{"formula": "alpha-Al₂O₃", "sg": "R3̄c", "case": "Ca-Si pair (CaAl–SiAl), charge +1, spin 1/2, about C1 symmetry, nucleus: O with 3 Al at 1.86 to 1.94 Å, 1 O at 2.12 Å and 1 Ca at 2.13 Å, 2.12 Å from the atom with the most spin", "xc": "hybrid DFT (HSE06)", "l = 1 component of the spin population in the atom's PAW sphere [electrons]": 0.365}
{"formula": "gas-phase oxidative addition RhCp + H2S → RhHCp(SH)", "xc": "ωB97X-D3(BJ)", "partial charge on the product's rhodium atom (Hirshfeld scheme) [e]": 0.25}
{"formula": "Ge–N bond cleavage in GeF₃-NH₂ (a cluster model of an oxidized germanium nitride surface) by HF₂⁻ in aqueous solution", "case": "3 further explicit waters, etchant at 1 mol/L, associative path", "xc": "PBE0-D3(BJ)/SMD//B3LYP-D4", "remark": "this method missed its lab check; the change with temperature is unreliable; another path, with a much lower barrier, may be taken instead", "log10 of the Eyring rate constant per bond (s⁻¹) at 80 °C and 1 M etchant": 2.9}
{"formula": "2×2 adatom structure of clean Ge(111)", "case": "reaction SnH4(g) → SnH3* + H* (dissociative adsorption; SnH3 goes to the Ge rest atom and H to the Ge adatom) at an adatom and the nearest rest atom (bare Ge and bare Ge), 1.66 nm² cell", "xc": "transition-state theory on rev-vdW-DF2//r²SCAN+rVV10", "remark": "r2SCAN+rVV10 missed its lab check on barriers; a barrierless path may exist; a lower path may exist", "log₁₀ of the rate of crossing the barrier from the gas, per free site, in s⁻¹, at p = 1 Torr and T = 300 °C": -0.5, "log₁₀ of the rate of crossing the barrier from the gas, per free site, in s⁻¹, at p = 1 Torr and T = 400 °C": -0.1, "log₁₀ of the rate of crossing the barrier from the gas, per free site, in s⁻¹, at p = 1 Torr and T = 500 °C": 0.3, "log k (base 10, s⁻¹) referenced to the adsorbed state, T = 300 °C": 6.6, "log k (base 10, s⁻¹) referenced to the adsorbed state, T = 400 °C": 7.3, "log k (base 10, s⁻¹) referenced to the adsorbed state, T = 500 °C": 7.7}
{"formula": "zincblende GaP", "sg": "F4̄3m", "case": "O-Zn pair (OP–ZnGa), in its lowest form at each charge", "xc": "DFT (r2SCAN)", "remark": "the pair may not be bound; not checked against measurements", "(0/2-) transition level above the valence band [eV]": 1.64, "∂(ε(0/-2) − E_VBM)/∂P [meV/GPa]": -7, "pressure dependence of the (0/-2) level depth below EC, d(EC − ET)/dP [meV/GPa]": -12}
{"formula": "wurtzite InN", "case": "Bi on the In site (BiIn), with the pure elements as reservoirs", "xc": "rev-vdW-DF2 with HSE06 band edges", "remark": "an unsure finite-size correction; not checked against measurements", "energy of defect formation with the Fermi level at the gap centre [eV]": 0.54, "lowest-formation-energy charge state at midgap [e]": 2}
{"formula": "gaseous CHClBrI", "case": "name: bromochloroiodomethane", "xc": "binary-encounter-Bethe (BEB) theory on G0W0 levels//ωB97X-D3(BJ)", "remark": "not checked against measurements", "total ionisation cross section σ_ion for 70 eV electrons [Å²]": 15.2, "total ionisation cross section σ_ion for 100 eV electrons [Å²]": 14.2, "total ionisation cross section σ_ion for 200 eV electrons [Å²]": 10.6, "total ionisation cross section σ_ion for 500 eV electrons [Å²]": 5.95, "total ionisation cross section σ_ion for 1000 eV electrons [Å²]": 3.54}
{"formula": "bare Ta(110)", "case": "surface Ta atom (bonded to H and 10 Ta; level with the adsorbate-free surface's top heavy atom; one of 4 alike) beside reacted B2H6 (split into 2 × BH2 (on Ta) and 2 × H (on Ta)), coverage 0.81 per nm²", "xc": "PBEsol ΔSCF on r²SCAN+rVV10 geometries", "remark": "its lab check passed, but had no case like this; other products may be lower", "Ta 4f7/2 core-level binding energy (CLBE, Fermi-level reference, aligned to one measured peak) [eV]": 21.99, "XPS chemical shift of Ta 4f7/2 from the substrate component [eV]": 0.42}